Computed values

HSE predicts that Ba4Nb2O9 (P321) has a calculated least direct gap of 5.33 eV, a density of 5.66 g/cm³ and an energy above competing phases of -43 meV/atom.

HSE predicts that SnCsI$_3$ (Pnma, No. 62) has a calculated least direct gap of 2.83 eV, a calculated band gap with spin-orbit coupling of 2.56 eV, a density of 4.53 g/cm³ and an energy above competing phases of -10 meV/atom.

HSE gives bcc SF$_6$ (Im$\bar{3}$m, No. 229) a calculated least direct gap of 8.58 eV.

HSE predicts that clinopyroxene ZnCaGe$_2$O$_6$ has a calculated least direct gap of 4.70 eV, a calculated band gap with spin-orbit coupling of 4.55 eV, a density of 4.76 g/cm³ and an energy above competing phases of 18 meV/atom.

HSE gives TiGa$_4$O$_8$ (C2/m, No. 12) a calculated least direct gap of 4.32 eV, a density of 5.21 g/cm³ and an energy above competing phases of 2 meV/atom.

HSE predicts that ThGeO4 (I41/a) has a calculated least direct gap of 6.08 eV.

HSE predicts that Dy$_5$CsS$_8$ (C2/m, No. 12) (remark: 4f levels left out) has a calculated least direct gap of 3.12 eV and a calculated band gap with spin-orbit coupling of 2.95 eV.

HSE predicts that Cr$_3$Fe$_3$Li$_4$Sb$_2$O$_{16}$ (Cm, No. 8) has a calculated least direct gap of 3.14 eV.